Computed values

## interstitial O in a stack of amorphous HfO2 between W(110) electrodes with 6.2 more O per nm², 3.4 Å inside the electrode from interface 1, 8.8×10¹³ per cm²
r2SCAN results
remark: one site in one model
distance from the O atom to its nearest bonded neighbour, W: 1.98 angstrom
atoms-in-molecules (AIM) net charge on the oxygen atom: -1.34 e

## gas-phase dissociative electron attachment e⁻ + SnCl(OEt) → Sn(OEt)⁻ + Cl
PBE0-D3(BJ)//ωB97X-D3(BJ) results
remark: not checked against measurements
0 K thermochemical threshold energy: 3.15 eV

## a-InZnO (In:Zn = 1:3), O atom (bonded to 2 In and 2 Zn at 2.09 to 2.17 Å), undefected host, quenched structure no. 1
r2SCAN results
remark: such values missed their lab check; a learned potential made the glass
NQCC C_Q for ¹⁷O: 4.26 MHz
electric-field-gradient (EFG) asymmetry η: 0.34

## clean (111) surface of copper, benzotriazole adsorbed, surface cell area 0.88 nm²
r²SCAN+rVV10 results
d_min(N_molecule–Cu_surface): 2.09 angstrom
net molecular charge in the adsorbed state (Bader partitioning): -0.05 e

## α-germanium, As_Ge-P_Ge complex, energetically preferred configuration in each charge state
HSE06 results
remark: the pair may not be bound
Ω_rel for q = +1 with EF at the valence-band maximum: 1.4 Å^3
relaxation volume for q = +1, EF at the CBM: 9.6 Å^3
dE_f/dε_∥ ((001) biaxial strain, tension positive, charge state +1, EF = E_VBM): -9 meV/%
dE_f/dε for uniaxial stress ∥ [110] (ε > 0 in tension, q = +1, EF = E_VBM, min. over orientations): -36 meV/%
maximum strain derivative of the defect formation energy over orientations, uniaxial tension along [110], charge state +1, Fermi level at the VBM: 28 meV/%

## dried a-SiO2 surface (strained, exposed Si, 1.4 free OH nm⁻²), band of the antisymmetric Hf-Cl stretch of Cl bonded to Hf (2 modes per cell) at the reacting site after the step O-H* + HfCl4 → O-HfCl3* + HCl, 1.5 nm² surface cell
PBEsol results
remark: one small patch, and a learned potential made the glass; the product may have lower forms
mean length of the bonds involved in the stretch: 2.307 angstrom

## the gas-phase dissociative ionization e⁻ + B(iPr)Cl2 → B(iPr)Cl + Cl⁺ + 2 e⁻
ωB97M-V//ωB97X-D3(BJ) results
remark: not checked against measurements
0 K thermochemical threshold energy: 18.29 eV

## a bilayer of H-MoSTe (S-Mo-Te from the bottom) on WSe2 in AbA BcB stacking, sites lettered from the bottom, anions in capitals, strained to a common lattice
HSE06 on r²SCAN+rVV10 geometries results
remark: not checked against measurements
VBM at Γ relative to the vacuum level above: -3.927 eV
VBM weight on layer 1 from the bottom: 64 %
VBM weight on layer 2 from the bottom: 36 %
CBM at 0.56 of Γ→K vs. vacuum (top surface): -3.127 eV
layer 1 contribution to the CBM (layers counted from the bottom): 2 %
layer 2 contribution to the CBM (layers counted from the bottom): 98 %

## m-zirconium dioxide, Os_Zr center, M_tot = 2 μ_B at q = 0, M_tot = 1 μ_B at q = -1
r²SCAN + one-dimensional multiphonon theory with HSE06 coupling results
remark: depends on where the coupling is taken; such values missed their lab check badly, and real capture can be far faster
electron capture cross section by direct multiphonon emission at 300 K for the defect in charge state 0: 4.9e-15 cm²

## V_O in a-In-Ga-Zn-O (In:Ga:Zn = 1:1:2), 162-atom model no. 3
r2SCAN results
remark: a learned potential made the glass; not checked against measurements
macroscopic migration barrier, highest saddle on the easiest long-range path minus deepest-site energy, q = +2: 1.45 eV

## CF over Ru(0001) partly covered by a (2×2) O adlayer of one-quarter monolayer in hcp threefold hollows, undissociated, 0.99 molecules/nm²
r²SCAN+rVV10 results
remark: at best metastable, as a reacted form is lower in r2SCAN+rVV10
shortest adsorbate–surface C–Ru distance: 2.00 angstrom
largest Δd(C-F) on adsorption: 0.044 angstrom

## IrAl (Pm-3m), randomly placed Al atoms on Ir sites, 6.1 per 100 lattice sites, or 12% of the Ir sites
PBEsol results
theoretical density: 12.2 g/cm^3
relative volume difference from the pristine crystal with the same number of sites (uncertain by 0.5 percentage points or more): 1.5 %

## monoclinic Hf0.5Zr0.5O2 (P21/c) alloyed with Ti at 9.38% of the metal sites, zero stress, one Zr15Hf14Ti3O64 special quasirandom structure (SQS)
r²SCAN+rVV10 results
remark: not checked against measurements
Hill bulk modulus, BH: 174 GPa
GH: 94 GPa

## gas-phase dissociative ionization e⁻ + Si(nBu)Cl3 → Si(nBu)Cl2⁺ + Cl + 2 e⁻
ωB97M-V//ωB97X-D3(BJ) results
remark: not checked against measurements
0 K thermochemical threshold energy: 11.52 eV

## low-density a-InGaZnO4 model with ρ = 5.53 g·cm⁻³, Ga atom (bonded to 4 O at 1.83 to 1.90 Å), undefected host, quenched structure no. 6
LAK on r²SCAN geometries results
remark: such values missed their lab check; a learned potential made the glass; the sign means little, as η is near 1
⁷¹Ga C_Q: -17.6 MHz

## the reaction Si2H6* + F* → SiH3SiH2* + HF* on Si-terminated IrSi(011) (axes b < a < c)
r²SCAN+rVV10//rev-vdW-DF2 results
remark: the same calculation in rev-vdW-DF2 missed its lab check; the path may rise further; only an estimate, as no saddle converged
activation energy relative to the separately adsorbed reactants: 0.31 eV

## one Ne atom on free-standing monolayer h-BN with a divacancy
r²SCAN+rVV10 results
remark: r2SCAN+rVV10 missed its lab check on the few such cases measured; bonds of the sheet break open
saddle-point energy for passage through the sheet, referenced to the gas phase: 2.73 eV
permeation barrier from the physisorbed state: 2.78 eV
overall translocation barrier relative to the in-pore binding site: 2.79 eV

## gaseous Zn(OH)(Me-amd), name: (N,N'-dimethylacetamidinato)(hydroxo)zinc
binary-encounter-Bethe (BEB) theory on Hartree-Fock orbitals with an ωB97M-V threshold results
remark: not checked against measurements
total electron-impact ionization cross section Q_ion(50 eV): 16.2 Å²
total electron-impact ionization cross section Q_ion(70 eV): 17.8 Å²
total electron-impact ionization cross section Q_ion(100 eV): 17.8 Å²
total electron-impact ionization cross section Q_ion(200 eV): 14.9 Å²
total electron-impact ionization cross section Q_ion(500 eV): 9.28 Å²
total electron-impact ionization cross section Q_ion(1000 eV): 5.80 Å²

## Hf0.5Zr0.5O2 (polar orthorhombic, Pca2_1) co-doped with La on 6.25% and Sc on 6.25% of cation sites, with charge-compensating vacancies on 3.12% of the O sublattice, zero stress, one Hf14Zr14La2Sc2O62 SQS supercell, best unconstrained minimum-energy path found for switching 32 f.u.
HSE06 on r²SCAN+rVV10 geometries results
remark: the polar phase is strongly distorted
theoretical band gap (at the transition state): 4.8 eV

## non-crystalline Si3N4 with 4.3 surface NH2 and 4.3 surface NH per square nanometer, reaction Ta(NtBu)(NMe2)3 → TaC10H27N4* (in which the surface's N-Si bond parts; Ta(NtBu)(NMe2)3 = (tert-butylimido)tris(dimethylamido)tantalum), surface cell area 1.16 nm²
optB88-vdW//r²SCAN+rVV10 results
remark: r2SCAN+rVV10 missed its lab check on barriers; crowded by its periodic images; its edge-sharing tetrahedra may be unusually reactive; one patch of a glass that a learned potential made; the slab has a lower form
Ea from the adsorbed state: 1.27 eV

## rutile TiO2 with 1 Hf for Ti in 16 formula units, stress-free, space group Fmmm, the ideal rutile cell's axes a ≤ b
PBEsol on r²SCAN+rVV10 geometries results
remark: not checked against measurements
mean Born dynamical charge of titanium in the a direction: 6.24 e
average Z*bb(Ti): 6.24 e
mean Born effective charge Z*cc of Ti: 7.57 e
mean Born dynamical charge of hafnium in the a direction: 5.98 e
average Z*bb(Hf): 5.98 e
mean Born effective charge Z*cc of Hf: 7.10 e

## As-substituted 2H-WSe2 (P63/mmc, 6.25% of the Se sublattice, 2.0×10²¹ dopants/cm³), ordered uncharged dopants in a bulk layered crystal, r2SCAN+rVV10-optimized lattice of the undoped material, spin-orbit effects ignored
r²SCAN on r²SCAN+rVV10 geometries results
remark: the same calculation in HSE06 missed its lab check
optical effective mass of the undoped host at the same hole concentration in the rigid-band approximation: 0.904 m_0
unscreened plasma energy Ep for an equal density of holes in the frozen band structure of the undoped crystal: 1.75 eV

## gaseous Mo(NtBu)2Cl, name: bis(tert-butylimido)chloromolybdenum
binary-encounter-Bethe (BEB) theory on Hartree-Fock orbitals with an ωB97M-V threshold results
remark: not checked against measurements; Hartree-Fock's electronic state may differ from DFT's
kiz (Maxwellian, Te = 2 eV): 7.7e-16 m³/s
kiz (Maxwellian, Te = 3 eV): 5.8e-15 m³/s
kiz (Maxwellian, Te = 5 eV): 3.8e-14 m³/s
kiz (Maxwellian, Te = 10 eV): 2.1e-13 m³/s

## c-silicon, Pt_i center, electrically neutral, 1x10^20 defects/cc
r²SCAN + T-matrix and Boltzmann transport results
remark: this method missed its lab check; rough, as an atom is too loosely held to be harmonic
LTC at 300 K with the defect modelled as massless and altering only the interatomic force constants: 95.7 W m⁻¹ K⁻¹

## wurtzite AlN with Mg on 16.7% of the cation sites and Zr on 16.7% of the cation sites, (0001) film at -2% biaxial strain, one quasi-random Al32Mg8Zr8N48 cell
r²SCAN+rVV10 results
cell volume normalised by the number of cation sites: 22.47 Å^3
axial ratio: 1.616
internal parameter u averaged over the cell: 0.3817
mean of the two in-plane normal stresses (positive in tension): -6.9 GPa

## splitting of surface-bound SiFI2 into surface-bound SiFI and one iodine adatom on the silicon/titanium-terminated (131) face of C54 TiSi2 (a-axis shortest, c-axis longest)
rev-vdW-DF2 results
remark: this method missed its lab check; the barrier may be far too high, as the path may not begin at the reactant's lowest pose
forward activation barrier from the adsorbed reactant: 0.30 eV

## the gas-phase dissociative electron attachment e⁻ + SnCpCl3 → SnCl3⁻ + Cp
B2GP-PLYP-D3(BJ)//ωB97X-D3(BJ) results
remark: not checked against measurements
0 K thermochemical threshold energy: -1.80 eV

## the reaction Mo(CH2CHCH2)Cp(CO)2(g) → Mo(s) + CH2CCH2(g) + 5/2 C2H2(g) + 2 CO(g) + 1/2 H2(g)
CCSD(T) with measured sublimation enthalpies results
ΔH_298K for the reaction: 7.03 eV

## 4H-SiC (P63mc) with P on 2.78% of the Si sites (1.3×10²¹ cm⁻³), periodic array of neutral dopants, site beside 4 C (quasi-cubic), at the undoped r2SCAN lattice, site symmetry 3m, no spin-orbit coupling
HSE06 on r²SCAN geometries results
remark: this method missed its lab check; another form is close in energy, and other methods may prefer it
m*e,opt: 0.443 m_0
unscreened plasma energy ħω_p: 2.05 eV

## non-crystalline In–Ga–Zn oxide with [In]:[Ga]:[Zn] = 1:1:4, O atom (bonded to 1 In, 1 Ga and 1 Zn; 2.76 Å from the defect) at interstitial H (charge -1; as a hydroxyl; nearest metals In at 2.4 Å, Zn at 2.5 Å, In at 2.6 Å, Zn at 2.6 Å and Ga at 3.5 Å)
r2SCAN results
remark: such values missed their lab check; a learned potential made the glass; it may ionize in a larger cell; metals trap two of the electrons, and in HSE06 such forms are almost never as stable as charge +1
NQCC C_Q for ¹⁷O: 5.54 MHz
electric-field-gradient (EFG) asymmetry η: 0.55

## aqueous reaction of HF with the hydrogen-terminated Si10 cage that cleaves the SiHF-Si bond at an edge site representing the (100) surface, plus 3 explicit H2O, etchant conc. 1 M, proceeding associatively
B3LYP-D4/C-PCM results
remark: this method missed its lab check; B3LYP-D4 and ωB97M-V disagree, so the saddle may be misplaced
increase in Gibbs energy at 25 °C across the pair of points setting the barrier in ωB97M-V: 102.2 kJ/mol

## monoclinic ordered Ga0.125Al0.875N (Cm), P_N center, ordered alloy, 2a site coordinated by 3 Al and 1 Ga at an average distance of 1.91 Å, chemical potentials set to those of the pure elements
r²SCAN with HSE06 band edges results
remark: not checked against measurements
E_form (EF at midgap): 4.23 eV
equilibrium charge state for a mid-gap Fermi level: 0.00 e